- gas-phase oxidative addition RhCp + PH3 → RhH(PH2)Cp: ωB97X-D3(BJ) Hirshfeld charge on the Rh in the first reactant 0.23 e, P-H distance (reacting bond in the second reactant) 1.42 Å, P-H Mayer bond order (reacting bond in the second reactant) 0.98, Hirshfeld charge on the P in the second reactant 0.02 e
- the gas-phase oxidative addition Rh(Me-amd)(CO)2 + HI → RhH(Me-amd)I(CO)2, Me-amd: N,N'-dimethylacetamidinate: ωB97X-D3(BJ) Hirshfeld charge on the Rh in the first reactant 0.22 e, I-H distance (reacting bond in the second reactant) 1.61 Å, I-H Mayer bond order (reacting bond in the second reactant) 0.99, Hirshfeld charge on the I in the second reactant -0.06 e